Calculated properties

[AM05] rhombohedral Cs2BrClF12 (R-3) (remark: doubtful: it includes the strain energy of another functional's geometry): energy of mixing from CsClF6 and CsBrF6 in the R-3 structure = 0.119 meV/atom